Computed values

Compound, Symmetry, Case, Theory, Result
GeP, C2/m, -, r2SCAN+rVV10, monolayer thickness excluding van der Waals radii 4.90 Å; centre-to-centre layer separation in the crystal 6.60 Å; minimum interlayer atom–atom distance 3.42 Å
wurtzite GaN, P63mc, Al on Ga's site next to a vacancy of N, r2SCAN meta-GGA, metastable E(+2/+3) - E_VBM 0.00 eV; metastable E(+1/+2) - E_VBM -0.09 eV
Co1 Sc2 Si2, C2/m, "(0 1 0) face, terminated by Co1 Sc2 Si2 over Co1 Sc2 Si2", r2SCAN meta-GGA, work function 4.03 eV
As2 Ba1 O6, C2/c, interstitial hydrogen atom, r2SCAN with HSE06 band edges, "ZPL (h⁺ capture at q = -1) 3.03 eV; E_rel (h⁺ capture at q = -1) 1.40 eV; mean phonon energy of the q → q + 1 hole-capture transition with q = -1 53 meV; lower bound to the Huang-Rhys S factor for hole capture at a centre in charge state -1 26.6; crossing-point barrier for nonradiative multiphonon hole capture by the center in charge state -1 0.48 eV; free-to-bound emission peak (radiative hole capture, initial q = -1) 1.64 eV"
CuAu-ordered Ga2AsP, P-4m2, "(001) surface, ending in half a plane of Ga over As, from the bulk band edges", r2SCAN meta-GGA, ionization potential (IP) 4.83 eV
C15H15NSe2, P-1, H vacancy, HSE06 hybrid DFT, E(0/+1) - E_VBM 0.51 eV; E_CBM - E(0/+1) 3.29 eV; E(−1/0) - E_VBM 3.03 eV; E_CBM - E(−1/0) 0.77 eV
ternary skutterudite Rh2Ge3Se3, R-3, "(11-20) surface, ending in Ge2Se2 over Rh4Ge2Se2, from the bulk band edges", r2SCAN meta-GGA, E_vac − E_CBM 4.17 eV
Cu1 Ga1 Hf1, P6_3/mmc, "(0001) face, terminated by half a plane of Hf over CuGa", r2SCAN meta-GGA, work function 3.07 eV